First-principles data

| Compound | Space group | Functional | Formation energy from the elements [eV/atom] |
|---|---|---|---|
| NiNTe | Immm | r2SCAN+rVV10 | -0.04 |
| FeZnGe2O6 | C2/c, #15 | r2SCAN+U | -1.79 |
| C5H5BClNO2 | P21/c, #14 | r2SCAN+rVV10 | -0.52 |
| ScSrSi4N7 | P63mc, #186 | r²SCAN | -1.51 |